Computed values

Compound & Symmetry & Case & Method & Nearest-neighbor distance averaged over all atoms [Å] & ⟨d$_{NN}$⟩ (Fe site, 14-fold coordination) [Å] \\
\hline
HfWFe$_{2}$ & Pmmm & in the HfWRu$_{2}$ lattice & PBEsol & 2.693 & 2.911 \\